Simulation summary

crystal, space group, system, theory, formation energy [eV/atom]
Sn5SrZn, "Cc, monoclinic", -, DFT (r2SCAN), -0.2
Nb2O5Sn, "C2/m, monoclinic", -, r²SCAN+rVV10, -2.5
pyrite-type OsTe2, -, -, DFT (r2SCAN), -0.1
Al3B8, "Fmmm, orthorhombic", -, DFT (r2SCAN), 0.0
CHf6Zr2, "R-3m, rhombohedral", -, DFT (r2SCAN), -0.2
CaLiP, "P63/mmc, hexagonal", -, DFT (r2SCAN), -1.2
MnN5Y4, "P-1, triclinic", -, DFT (r2SCAN), -1.6
BiTa2V, "P21/m, monoclinic", -, r²SCAN+rVV10, 0.0
CoFe3In4O12, P21/m, -, r²SCAN+U, -1.7
K3S6Sc2Tl, "P-3m1, trigonal", -, hybrid DFT (HSE06), -1.5
BaOZn, "P4/nmm, tetragonal", non-spin-polarized, DFT (r2SCAN), -1.8
C3Fe6Ge2Lu3Si, "Cmcm, orthorhombic", -, DFT (r2SCAN), -0.4